Calculated properties

yellow thallium(I) iodide / derived from a calculation of masses (PBEsol's bands fitted to HSE06's, with spin-orbit coupling) / limited electron density-of-states effective mass (HSE06): 0.66 mₑ
rhombohedral AlSiTe (R-3m, no. 166) / derived from a calculation of masses (PBEsol's bands fitted to HSE06's, without spin-orbit coupling) / limited electron density-of-states effective mass (HSE06): 2.35 mₑ
AlSiTe3 (P-31m), carriers: electrons / derived from a calculation of masses (PBEsol's bands fitted to HSE06's, with spin-orbit coupling) / limited electron density-of-states effective mass (HSE06): 0.56 mₑ
trigonal ZnGe2Se3 (P3m1, no. 156) / derived from a calculation of masses (PBEsol's bands fitted to HSE06's, with spin-orbit coupling) / limited electron density-of-states effective mass (HSE06): 1.41 mₑ